Task: estimate the r2SCAN+rVV10 result for U2H2Br3Cl (P3m1).
Answer: in-plane (ab) hole effective mass 7.7 mₑ

Q: What does r2SCAN+rVV10 give for the potassium sodium neptunium chloride K₂NaNpCl₆ (P2₁/c)?
A: The mh* (∥ b) is 39 mₑ.

Q: What does r2SCAN give for intermetallic RbK₃Zn₂Sn₂ (Pm)?
A: The mh* at 14° from [101̄] is 0.73 mₑ, the mh* (∥ b) is 0.90 mₑ and the mh* at 16° from [101] is 3.0 mₑ.

Task: estimate the r2SCAN+U+rVV10 result for the cesium bismuth vanadium chloride CsBiVCl₆ (P312).
Answer: in-plane (ab) hole effective mass 31 mₑ and hole mass parallel to the c-axis 26 mₑ

Task: estimate the r2SCAN+rVV10 result for CmSeBr (P21/c).
Answer: hole mass parallel to the c-axis 0.30 mₑ and mh* (∥ b) 7.3 mₑ

Task: estimate the r2SCAN+rVV10 result for C15H10BBrF2N2 (P-1).
Answer: mh* at 4° from [11̄0] 1.9 mₑ and mh* at 6° from [110] 19 mₑ

Q: What does r2SCAN+U give for the lithium manganese aluminum oxide LiMnAlO₄ (Imma)?
A: The mh* (∥ b) is 1.4 mₑ.

Task: estimate the r2SCAN result for Ba₃O₅C (I4/mcm).
Answer: in-plane (ab) hole effective mass 2.0 mₑ and hole mass parallel to the c-axis 0.92 mₑ

Task: estimate the r2SCAN+rVV10 result for In₂ZnTe₃Se (P1).
Answer: mh* at 17° from [11̄0] 0.26 mₑ, hole effective mass at 17° from the c axis 0.58 mₑ and mh* at 27° from [110] 1.8 mₑ

Q: What does r2SCAN give for the barium indium oxide BaIn₂O₄ (P2₁/c)?
A: The mh* (∥ b) is 0.69 mₑ.

Task: estimate the r2SCAN+rVV10 result for CsAcTiS4 (P21/m).
Answer: mh* (∥ b) 0.64 mₑ, hole effective mass at 9° from the a axis 3.3 mₑ and m* of holes at 9° from the normal to (001) 13 mₑ

Q: What does r2SCAN give for HgCu₂SiTeS₃ (Cm)?
A: The mh* (∥ b) is 0.44 mₑ, the mh* (11° from a*) is 0.89 mₑ and the hole effective mass at 11° from the c axis is 4.7 mₑ.

Q: What does r2SCAN+rVV10 give for C₁₃H₁₉NO₃ (P2₁)?
A: The hole effective mass at 9° from the a axis is 7.3 mₑ, the m* of holes at 9° from the normal to (001) is 11 mₑ and the mh* (∥ b) is 22 mₑ.

Task: estimate the r2SCAN+rVV10 result for the cesium arsenide Cs₄As₃ (Cmcm).
Answer: hole mass parallel to the c-axis 2.1 mₑ, a-axis hole effective mass 6.0 mₑ and mh* (∥ b) 6.3 mₑ

Task: estimate the r2SCAN result for the rubidium potassium rhodium oxide RbKRh₂O₄ (P6̄m2).
Answer: in-plane (ab) hole effective mass 5.1 mₑ and hole mass parallel to the c-axis 9.5 mₑ

Task: estimate the r2SCAN+U result for MnVO4 (C2/m).
Answer: mh* (∥ b) 3.0 mₑ, mh* at 6° from [101̄] 15 mₑ and m* of holes at 20° from the normal to (001) 22 mₑ

Q: What does r2SCAN+U give for the potassium copper nickel fluoride KCuNiF₆ (Ima2)?
A: The a-axis hole effective mass is 1.4 mₑ.

Task: estimate the r2SCAN result for the strontium calcium vanadium oxide SrCa₂V₂O₈ (R3̄).
Answer: in-plane (ab) hole effective mass 6.0 mₑ and hole mass parallel to the c-axis 3.0 mₑ

Task: estimate the r2SCAN result for the sodium plutonium sulfide NaPuS₂ (R3̄m).
Answer: in-plane (ab) hole effective mass 0.47 mₑ and hole mass parallel to the c-axis 6.7 mₑ

Q: What does r2SCAN+rVV10 give for C₆H₁₂O (Pc)?
A: The hole mass parallel to the c-axis is 7.5 mₑ, the mh* (∥ b) is 14 mₑ and the effective mass of holes normal to the (100) plane is 22 mₑ.

Q: What does r2SCAN+rVV10 give for the cesium potassium indium chloride CsK₂In₃Cl₆ (C2/m)?
A: The mh* (∥ b) is 1.4 mₑ and the hole mass parallel to the c-axis is 2.4 mₑ.

Q: What does r2SCAN give for neodymium orthoantimonate (P2₁/c)?
A: The m* of holes at 17° from the normal to (001) is 4.8 mₑ, the mh* (∥ b) is 4.9 mₑ and the hole effective mass at 17° from the a axis is 10 mₑ.

Task: estimate the r2SCAN result for RbHIF7 (P-1).
Answer: m* of holes at 14° from the normal to (001) 12 mₑ and mh* at 14° from [11̄0] 35 mₑ

Task: estimate the r2SCAN+U result for YMoO3 (Pnma).
Answer: a-axis hole effective mass 3.6 mₑ, mh* (∥ b) 3.8 mₑ and hole mass parallel to the c-axis 5.2 mₑ

Q: What does r2SCAN+rVV10 give for the tungsten molybdenum telluride WMo₂Te₆ (P6̄m2)?
A: The in-plane (ab) hole effective mass is 0.80 mₑ and the hole mass parallel to the c-axis is 45 mₑ.

Task: estimate the r2SCAN+U result for columbite-type nickel niobate.
Answer: hole mass parallel to the c-axis 1.6 mₑ, a-axis hole effective mass 7.6 mₑ and mh* (∥ b) 12 mₑ

Q: What does r2SCAN+rVV10 give for C₁₂H₂₄Si₃ (Fdd2)?
A: The hole mass parallel to the c-axis is 8.0 mₑ, the mh* (∥ b) is 8.9 mₑ and the a-axis hole effective mass is 16 mₑ.

Task: estimate the r2SCAN result for TlSe-type KInS2 (I4/mcm).
Answer: in-plane (ab) hole effective mass 1.1 mₑ and hole mass parallel to the c-axis 1.6 mₑ

Q: What does r2SCAN+rVV10 give for TlBaPb2Cl8 (Pmmm)?
A: The mh* (∥ b) is 1.6 mₑ, the hole mass parallel to the c-axis is 10 mₑ and the a-axis hole effective mass is 13 mₑ.

Task: estimate the r2SCAN+rVV10 result for the cesium cobalt zirconium selenide CsCoZrSe₃ (P2₁/m).
Answer: mh* (∥ b) 1.6 mₑ, mh* (16° from a*) 8.6 mₑ and hole effective mass at 16° from the c axis 20 mₑ

Task: estimate the r2SCAN+rVV10 result for the lithium barium scandium telluride LiBaScTe₃ (Cmcm).
Answer: hole mass parallel to the c-axis 0.21 mₑ, a-axis hole effective mass 0.66 mₑ and mh* (∥ b) 1.3 mₑ

Task: estimate the r2SCAN result for RbAtF₂ (R3̄m).
Answer: in-plane (ab) hole effective mass 1.6 mₑ and hole mass parallel to the c-axis 31 mₑ